Calculated properties

triclinic ZnGa3ON3 (P1, #1) by r²SCAN+rVV10 → magnetic moment 0.00 μ_B/atom
cubic CeThO4 (Fd-3m, #227) by DFT (r2SCAN) → magnetic moment 0.00 μ_B/atom
rhombohedral NiW4S8 (R3m, #160) by DFT (r2SCAN) → magnetic moment 0.00 μ_B/atom
KCuZrTeSe2 (Pnma) by DFT (r2SCAN) → magnetic moment 0.00 μ_B/atom
tetragonal Cd2OS (I-42d, #122) by DFT (r2SCAN) → magnetic moment 0.00 μ_B/atom
HgAuTeI (Pmma) by HSE06+D3 → magnetic moment 0.00 μ_B/atom
cubic GeSi8 (F-43m, #216) by hybrid DFT (HSE06) → magnetic moment 0.00 μ_B/atom
monoclinic VS (P2/c, #13) by r²SCAN+rVV10 → magnetic moment 0.00 μ_B/atom
orthorhombic HfIn (Cmcm, #63) by DFT (PBEsol) → magnetic moment 0.00 μ_B/atom
monoclinic Al3O4(OH) (C2, #5) by DFT (r2SCAN) → magnetic moment 0.00 μ_B/atom
LiMgRhSn (F-43m) by r²SCAN+rVV10 → magnetic moment 0.00 μ_B/atom
monoclinic Lu2PtGe6 (C2/m, #12) by DFT (r2SCAN) → magnetic moment 0.00 μ_B/atom
orthorhombic Sr4Sb2O (Pnma, #62) by DFT (r2SCAN) → magnetic moment 0.00 μ_B/atom
monoclinic Cu5TaO6 (C2/m, #12) by r²SCAN+U+rVV10 → magnetic moment 0.00 μ_B/atom
BaSb2(PO4)4 (R-3) by r²SCAN+rVV10 → magnetic moment 0.00 μ_B/atom
triclinic Ti16V7SiO40 (P-1, #2) by r²SCAN+U → magnetic moment 0.36 μ_B/atom